Simulation summary

Calculations on I in place of one Ni atom 3.3 Å below the Ni/Si-terminated NiSi(010) surface (axes b < a < c) with rev-vdW-DF2 (remark: metastable, as a structure with a displaced host atom lies over 1 eV lower) yield a height of I above the clean surface's top atoms of -2.96 Å, a displacement of I from the lattice site of 0.63 Å, a distance from I to the nearest Ni of 2.42 Å, a distance from I to the nearest Si of 2.62 Å, a Bader charge of I of -0.27 e and a largest displacement of a host atom of 1.03 Å.